Calculated properties

Na5CoO4 in Pbca, No. 61 | r2SCAN+U | density-of-states mass of conduction electrons: 21 m0 | effective density of states in the conduction band at 300 K: 2.5e+21 cm⁻³ | CB1–CB2 separation within the CBM spin channel: 0.00 eV | mh*: 9.7 m0 | m*_DOS,h: 7.3 m0 | 300 K effective density of valence-band states NV: 4.9e+20 cm⁻³
Mg2SiTe4 in I-42m | r2SCAN+rVV10 | density-of-states mass of conduction electrons: 0.65 m0 | effective density of states in the conduction band at 300 K: 1.3e+19 cm⁻³ | energy offset of the second conduction band from the first: 1.13 eV | mh*: 1.2 m0 | m*_DOS,h: 3.5 m0 | 300 K effective density of valence-band states NV: 1.7e+20 cm⁻³
Cs3KCd2Pb2 in Pm, No. 6 | DFT (r2SCAN) | density-of-states mass of conduction electrons: 0.97 m0 | effective density of states in the conduction band at 300 K: 2.4e+19 cm⁻³ | energy offset of the second conduction band from the first: 0.19 eV | mh*: 2.2 m0 | m*_DOS,h: 6.6 m0 | 300 K effective density of valence-band states NV: 4.2e+20 cm⁻³
Rb2Li14Hf3O14 in Immm | DFT (r2SCAN) | density-of-states mass of conduction electrons: 0.80 m0 | effective density of states in the conduction band at 300 K: 1.8e+19 cm⁻³ | energy offset of the second conduction band from the first: 0.27 eV | mh*: 3.0 m0 | m*_DOS,h: 4.9 m0 | 300 K effective density of valence-band states NV: 2.7e+20 cm⁻³